Within r2SCAN, the (150) surface of TiWB (space group Cmcm) is found to have a WF of 4.8 eV.

Within r2SCAN, the Tb2Co2In(010) surface (space group Cmmm) is found to have a WF of 3.9 eV.

the Pt2MnSi(001) surface (space group Pnma) was studied in r2SCAN, where its WF equals 4.7 eV.

Within r2SCAN+rVV10, the (101) surface of LaIr2As2 (space group P4/nmm) is found to have a WF of 2.9 eV.

Within r2SCAN, the (001) surface of Mg2NiGe2 (space group C2/m) (no spin) is found to have a WF of 4.3 eV.

the YNiBC(110) surface (space group P4/nmm) (without spin polarization) was studied in r2SCAN, where its WF equals 3.5 eV.

the Sc3Cu2Ga(11-20) surface (space group P-3m1) was studied in r2SCAN+rVV10, where its WF equals 3.9 eV.

The (021) surface of Fe2Ir (space group Cmcm) was studied in r2SCAN, where its WF equals 4.0 eV.

Within r2SCAN+rVV10, the Ca3Ni3Zn(010) surface (space group Cmcm) (without spin polarization) is found to have a WF of 2.5 eV.

the PrPd3Zn2(20-21) surface (space group P6/mmm) was studied in r2SCAN, where its WF equals 3.8 eV.

The (10-12) surface of La5Pb3 (space group P63/mcm) was studied in LDA, where its WF equals 3.4 eV.

Within r2SCAN, the BiMoO4(120) surface (space group Pnna) is found to have a WF of 4.5 eV.

Within PBEsol, the ZrCoP(210) surface (space group Pnma) (without spin polarization) is found to have a WF of 4.0 eV.

the Y3Pd(021) surface (space group Pnma) was studied in r2SCAN, where its WF equals 3.2 eV.

Within r2SCAN, the ScHfGe4(100) surface (space group Amm2) is found to have a WF of 4.5 eV.

the Ni4Pb3Sn(102) surface (space group Pmmn) (without spin polarization) was studied in r2SCAN, where its WF equals 4.2 eV.